[transition-state theory on HSE06-D3(BJ)//r2SCAN+rVV10 with a ωB97M-V cluster correction] Si(110) with H termination away from the reaction site, reaction SiH3CH3(g) → SiH2CH3* + H* (dissociative adsorption; SiH2CH3 goes to the Ge atom and H to the Si atom) at two bonded surface atoms (bare Si and bare Ge), A = 1.25 nm² per surface cell (remark: r2SCAN+rVV10 missed its lab check on barriers): log₁₀ of the first-order rate constant for reaction from the adsorbed state, in s⁻¹, at 800 °C = 9.7, log₁₀ of the first-order rate constant for reaction from the adsorbed state, in s⁻¹, at 1000 °C = 10.1
[HSE06] diamond cubic Si, substitutional As impurity adjacent to a substitutional Zn impurity, charge 0, spin 1/2, about Cs symmetry, nucleus: Si with 3 Si at 2.33 to 2.36 Å and 1 Zn at 2.41 Å, with the most spin, mean of 2 alike (remark: the isotropic part lacks core polarization): ²⁹Si Fermi contact term = -70.2 MHz, axial component b of the ²⁹Si hyperfine tensor (A∥ = a + 2b) = -23.8 MHz
[r2SCAN] Si at the Σ9 symmetric tilt boundary with GB plane (114) and tilt axis [1-10] in bcc W, most favorable segregation site, 1 solute per 0.85 nm²: distance from the Si solute to the nearest W atom = 2.56 Å, Si solute charge from Bader analysis = -0.64 e, silicon solute atomic volume from Voronoi analysis = 14.7 Å^3
[HSE06 ΔSCF on r2SCAN+rVV10 geometries] α-cristobalite SiO2(101) slab with single (Q3) silanols at a coverage of 4.9 nm⁻², N atom (in C8H26N4Zr; bonded to H, 2 C and Zr; donating an H bond to O) of reacted Zr(NMe2)4 (turned into C8H26N4Zr (with H2 from the slab, on O)), adsorption density 0.61 nm⁻² (remark: its lab check passed, but had no case like this; other products may be lower): BE(N 1s) relative to E_vac of the surface prior to adsorption (single-line experimental calibration) = 404.73 eV
[LAK on r2SCAN geometries] InGaZnO4 in the amorphous phase, O atom (bonded to 2 Ga and 1 Zn; 2.41 Å from the defect) at interstitial H (charge -1; as H on metal; nearest metals Ga at 1.8 Å, In at 2.0 Å, Zn at 2.3 Å, Ga at 2.9 Å and In at 3.2 Å) (remark: such values missed their lab check; a learned potential made the glass; usually not the lowest form at this charge; includes a lasting rearrangement of the glass): nuclear quadrupole coupling constant C_Q of ¹⁷O = 5.52 MHz
[optB88-vdW//rev-vdW-DF2] BHF2* → BHF* + F* on Ir(211) (remark: the same calculation in rev-vdW-DF2 missed its lab check; only an estimate, as no saddle converged): reaction barrier measured from the adsorbed reactant = 0.40 eV, apparent activation barrier, referenced to the gas-phase reactant = 0.12 eV
[rev-vdW-DF2 on r2SCAN+rVV10 geometries] isolated Mn atom on defective free-standing ML 1T-ZrS2 (one V_S, upper S sublayer) (remark: the same calculation in r2SCAN+rVV10 missed its lab check): transition-state energy for penetration relative to the free atom = -1.09 eV, energy at the through-sheet saddle point with respect to an adatom on the defect-free sheet = 1.86 eV
[TASK on r2SCAN geometries] heavily doped SiGe (F-43m) with 3.12% substitution of Si by Ga ([Ga] = 7.3×10²⁰ cm⁻³), ordered alloy, periodically repeated neutral dopants, lattice constants fixed at the undoped r2SCAN values, no SOC (remark: not checked against measurements): band velocity renormalization v/v_undoped at the Fermi surface (corrected for Brillouin-zone folding) = 1, unfolded spectral weight at the Fermi wave vector k_F = 93 %, projection of the band onto Ga atoms at the Fermi surface = 4.1 %, Fermi-surface band character from the original atom on the dopant site, before substitution = 1.2 %
[HSE06 on r2SCAN geometries] amorphous oxide with a metal composition of In:Ga:Zn = 3:1:2, O atom (bonded to 2 In and 1 Zn; to 2 In and 2 Zn without the defect; 1.65 Å from the defect) at an O vacancy holding two H (charge +2; as one H on metal and a hydroxyl; the missing O was bonded to 2 In and 1 Ga; nearest metals In at 2.1 Å, In at 2.4 Å, Ga at 2.4 Å, Ga at 3.2 Å and Zn at 3.5 Å) (remark: such values missed their lab check; a learned potential made the glass; the sign means little, as η is near 1): nuclear quadrupole coupling constant C_Q of ¹⁷O = 4.33 MHz
[r2SCAN] wurtzite AlN co-doped with Zn (16.7% of cation sites) and Si (16.7% of cation sites), (0001) thin film under +3% biaxial strain, one quasirandom Al32Zn8Si8N48 supercell (remark: the same calculation in r2SCAN+rVV10 missed its lab check): k_t² = 9.3 %
[DD-r2SCAN] α-Al2O3 in R-3c, no. 167, C incorporated on the O sublattice, most stable configuration of each charge state (remark: not checked against measurements): lowest principal elastic dipole moment at charge -2 and E_F = E_v (positive sign: defect expands the lattice) = 9.1 eV, middle of the three eigenvalues of the elastic dipole P, charge state q = -2, Fermi level pinned at the VBM, P > 0 for expansion = 24.1 eV, P_max(q = -2, E_F = E_VBM), largest eigenvalue of the elastic dipole tensor (positive = expansion) = 29.9 eV
[ωB97X-D3(BJ)] gaseous MgEt(OH)⁻, doublet, anion of: ethyl(hydroxo)magnesium: zero-point vibrational energy = 2.043 eV
[r2SCAN+rVV10] amorphous TiO2, reaction Ti-O + NH3 → Ti-NH2 + H-O of one molecule with one Ti-O bond, at one 1.79 Å bond picked for a low product, with the attacked Ti bonded to 5 O, and the leaving O to 2 Ti at an angle of 138° to the bond, in the product (remark: a learned potential made the glass; other bonds change too; the attacked bond doesn't fully break): atoms-in-molecules (AIM) charge on the Ti undergoing attack = 2.27 e, net Bader charge on the departing O = -1.26 e, atoms-in-molecules (AIM) net charge of the molecule's nitrogen = -1.31 e, AIM charge on the hydrogen atom being transferred = 0.66 e
[HSE06 on r2SCAN+rVV10 geometries] free-standing (101) slab of polar orthorhombic (Pca21) HfO2 with 6 cation layers, c-axis polarization, per 36 Å² cell: 1 extra OH⁻ on the positive side, 1 extra H⁺ on the negative side (remark: not checked against measurements; sensitive to the arrangement of H; the k-mesh can miss a band edge): electron affinity of the P+ face measured from the bulk E_C = 1.03 eV, electron affinity from the bulk CBM at the negative polar surface = 0.85 eV
[r2SCAN+rVV10] perovskite polymorph of BaTiO3, P4mm film in (001) orientation, strained -3% along both in-plane directions, a ≤ b in the pseudocubic basis (remark: not checked against measurements): average polar shift of Ti in the a direction = 0.000 Å, average polar displacement of Ti along b = 0.000 Å, site-averaged Ti polar displacement δ_c = 0.232 Å
[rev-vdW-DF2] the reaction SiH3F* → SiH2F* + H* on Si-terminated C54-TiSi2(111) (remark: this method missed its lab check; DFT didn't follow the whole path; the saddle is mainly another motion than the bond's breaking): reaction barrier measured from the adsorbed reactant = 0.23 eV, apparent activation barrier, referenced to the gas-phase reactant = -0.22 eV
[RPBE on rescaled rev-vdW-DF2 geometries] subsurface interstitial O under the Al/Ni-terminated NiAl(110) surface, the most weakly bound atom of an adsorbed layer of 10.0 O atoms/nm² (7 per cell), with the others left on the surface, most stable site 2.15 to 4.3 Å deep (remark: the same calculation in rev-vdW-DF2 missed its lab check on pure metals): energy relative to the O adatom = 1.91 eV
[transition-state theory on ωB97M-V//PBE0-D3(BJ)] gas-phase reaction RhCp(chd) + H2 → RhH(chd) + CpH, chd: 1,3-cyclohexadiene (remark: not checked against measurements; the saddle lies below the separated products; oxidative addition wasn't searched): log10(k′/s⁻¹), with k′ the pseudo-first-order rate constant at 100 Pa co-reactant and 200 °C = -15.4, log10(k′/s⁻¹), with k′ the pseudo-first-order rate constant at 100 Pa co-reactant and 300 °C = -12.0, log10(k′/s⁻¹), with k′ the pseudo-first-order rate constant at 100 Pa co-reactant and 400 °C = -9.6
[r2SCAN] polar Pca2₁ Hf0.5Zr0.5O2 containing Ba on 3.12% of cation sites together with compensating O-site vacancies on 1.56% of O sites, (111) thin film under 0% biaxial strain, one quasirandom Zr16Hf15BaO63 supercell (remark: not checked against measurements): average clamped static dielectric constant = 24.1, static dielectric constant perpendicular to the film plane at constant strain = 24.1, ε_∞ (mean) = 4.85, clamped static relative permittivity along a (long axis) = 21.1, static dielectric tensor component ε_22 at constant strain = 25.4, ε_c at fixed strain (static, polar axis) = 25.7
[HISS] wurtzite AlN in P63mc, Zn on Al's site, net spin 1 μB at charge 0 and 0 μB at charge -1 (remark: this method missed its lab check): ε(0/-1) − E_v = 1.29 eV, E_c − ε(0/-1) = 5.33 eV [experiment: AlN (wurtzite, P63mc): defect level above the valence band = 740 meV, or 0.74 eV (film, for Zn, acceptor, photoluminescence)]
[ωB97X-D3(BJ)] gaseous SiCl2(py)⁻, doublet, anion of: dichloro(pyridine)silicon: zero-point vibrational energy = 2.491 eV
[PBE0-D3(BJ)] gaseous GaEt3(CO): d_min(Ga-C), central atom to ligand = 1.985 Å, longest Ga-C bond length, centre to ligand = 2.381 Å, IAO partial charge of the central Ga atom = 0.71 e, QTAIM atomic charge q(Ga) at the central atom = 1.29 e
[r2SCAN+rVV10] single Mo adatom on Co(0001) with both in-plane lattice constants reduced by 1.5% (remark: this method missed its lab check on metal adatoms): adsorption energy relative to the free atom (negative = bound) = -3.406 eV
[optB88-vdW//r2SCAN+rVV10] bare TiN(100), reaction InCp → C5H4In* + H* (by C-H scission, on the surface's metal atoms; InCp = (cyclopentadienyl)indium), 1.16 nm² cell (remark: not checked against measurements; its electronic state is in doubt): energy of the adsorbed products relative to the separated reactants = 0.13 eV
[HSE06 on r2SCAN geometries] amorphous In-Ga-Zn oxide (In:Ga:Zn = 1:3:6), O atom (bonded to 1 Ga and 3 Zn; 3.18 Å from the defect) at an O vacancy (charge 0; the missing O was bonded to 1 Ga and 2 Zn; nearest metals Zn at 1.6 Å, Ga at 1.6 Å, Zn at 2.2 Å, Zn at 2.6 Å and Ga at 3.3 Å) (remark: such values missed their lab check; a learned potential made the glass): nuclear quadrupole coupling constant C_Q of ¹⁷O = -2.05 MHz
[ωB97M-V//ωB97X-D3(BJ)] gas-phase reaction Si(CH3)2(N(CH3)2)2 + Si(OCH3)(OSiH3)3 → Si(CH3)2(OCH3)(N(CH3)2) + Si(OSiH3)3(N(CH3)2), second reactant: a molecular model of a methoxy group; surface modeled: silica: κ_Eckart (highest TS, 100 °C) = 1, κ_Eckart (highest TS, 200 °C) = 1, κ_Eckart (highest TS, 300 °C) = 1, κ_Eckart (highest TS, 400 °C) = 1
[r2SCAN on r2SCAN+rVV10 geometries] bare RuAl(110) surface, surface Al atom (bonded to 6 Ru and 4 Al, and to Cl of the adsorbate; 0.1 Å below the adsorbate-free surface's top heavy atom) beside intact adsorbed WCl6, adsorption density 1.00 nm⁻² (remark: at best metastable, as a reacted form is lower): net Bader charge of the aluminum atom in the ground state = 1.90 e, Bader charge of Al with the core hole (hole charge included) = 0.55 e
[rev-vdW-DF2] CHCHC(a) → CHC(a) + CH(a) on the (110) face of CsCl-prototype RuSi terminated by both Ru and Si (remark: this method missed its lab check): reaction barrier measured from the adsorbed reactant = 1.49 eV
[HISS] N on O's site in amorphous In-Zn oxide (In:Zn = 1:5), at an O site originally bonded to Zn at 1.90 Å, Zn at 1.91 Å, Zn at 1.92 Å, In at 2.30 Å (remark: a learned potential made the glass; not checked against measurements, and a related check on crystals missed; one site in one model; may include the glass's own relaxation): E_c − ε(+1/-1) = 1.30 eV, ε(+1/-1) − E_v = 1.62 eV
[HSE06 on r2SCAN geometries] amorphous oxide with a metal composition of In:Ga:Zn = 4:1:1, In atom (neighbours O at 2.08, 2.11, 2.17, 2.23, 2.39 and 2.54 Å; nearest metal In at 3.22 Å; 6.06 Å from the defect) at an O vacancy (charge +1; the missing O was bonded to 3 In and 2 Zn; nearest metals In at 2.4 Å, Zn at 2.4 Å, In at 2.5 Å, Zn at 2.5 Å and In at 2.6 Å) (remark: a learned potential made the glass; it may ionize in a larger cell; this form is never the stable one in HSE06): s-like net spin within the atom's PAW radius = 0.004 electrons, p-orbital spin population in the atom's PAW sphere = 0.001 electrons, on-site d spin population (PAW sphere) = 0.001 electrons
[r2SCAN] missing Si atom close to the Si4O5N2/Si(001) heterointerface, in Si, 8.9 Å from interface 2, site coordinated by 4 Si, E_F at the Si VBM, chemical potential referenced to Si (remark: one site in one model; a nearby site is lower; a lower state of another sort isn't counted; a broken-symmetry spin state; not checked against measurements): E_f (q = 0) = 4.01 eV
[ωB97M-V//ωB97X-D3(BJ)] bond cleavage in isolated Mo(CO)2(PF3)⁻ giving Mo(CO)2⁻ + PF3 (remark: not checked against measurements): D(0 K) = 2.50 eV